Simulation summary

1. gas-phase silylation Ir(acac)(CO)2 + SiHCl3 → Ir(SiCl3)(CO)2 + Hacac, Hacac: acetylacetone (enol), acac: acetylacetonate: ωB97X-D3(BJ) d(Ir–Si) of the new bond in the first product 2.30 angstrom, Mayer's bond order for the new iridium-silicon bond in the first-listed product 0.90, Hirshfeld stockholder charge on the first product's iridium atom -0.09 e, d(H–O) of the new bond in the second product 1.01 angstrom, H-O Mayer BO (bond formed, product 2) 0.86
2. reaction IrCl(CO)$_{3}$(g) + Si$_{2}$H$_{6}$(g) → Ir(SiH$_{3}$)(CO)$_{3}$(g) + SiH$_{3}$Cl(g): ωB97X-D3(BJ) d(Ir–Si) of the new bond in the first product 2.44 angstrom, Mayer's bond order for the new iridium-silicon bond in the first-listed product 0.73, Hirshfeld stockholder charge on the first product's iridium atom -0.10 e, d(Si–Cl) of the new bond in the second product 2.05 angstrom, Si-Cl Mayer BO (bond formed, product 2) 1.13, Hirshfeld partial charge q(Si) in the second product 0.34 e